Simulation summary

| compound | symmetry | system | functional | remark | result |
|---|---|---|---|---|---|
| tetragonal ThPtSi | I41md | - | DFT (r2SCAN) | - | V_zz(Pt) 43.5 ×10²¹ V/m²; EFG asymmetry parameter η at the Pt site 0.08 |
| monoclinic K3NaRh2O6 | C2/m | - | hybrid DFT (HSE06) | - | calculated E_g 1.0 eV |
| Mo2C (010)/InP (110) Schottky contact | - | - | r²SCAN+rVV10 with HSE06 band edges | this method failed a lab check: a barrier's change between two metals on one substrate | φ_Bn 0.25 eV; φ_Bp 1.13 eV |
| tetragonal YRu2IrB | P4/mmm | 193Ir Mössbauer spectroscopy | DFT (r2SCAN) | - | ΔE_Q(Ir) -3.78 mm/s; V_zz(Ir) -24.5 ×10²¹ V/m²; EFG asymmetry parameter η at the Ir site 0.00 |
| CaCoP4O12 | C2/c | at 300 K | r²SCAN+U | - | κ_ph 2.0 W/m·K; isotopically pure lattice thermal conductivity 2.0 W/m·K; phonon thermal conductivity for a grain size of 100 nm 1.7 W/m·K; phonon thermal diffusivity D_ph 1.0 mm²/s; heat-capacity-weighted relative anharmonic linewidth (% of phonon frequency) 2.2 |
| triclinic Ni2Pd5Au2 | P-1 | 197Au Mössbauer spectroscopy | DFT (r2SCAN) | - | ΔE_Q(Au) 0.49 mm/s; V_zz(Au) 4.21 ×10²¹ V/m²; EFG asymmetry parameter η at the Au site 0.76 |
| tetragonal Hf2Pd3Au | P4mm | 197Au Mössbauer spectroscopy | DFT (r2SCAN) | - | ΔE_Q(Au) -2.16 mm/s; V_zz(Au) -20.3 ×10²¹ V/m²; EFG asymmetry parameter η at the Au site 0.00 |
| V3AuN | Pm-3m | 197Au Mössbauer spectrum | DFT (r2SCAN) | - | ΔE_Q(Au) -0.13 mm/s; V_zz(Au) -1.24 ×10²¹ V/m²; EFG asymmetry parameter η at the Au site 0.00 |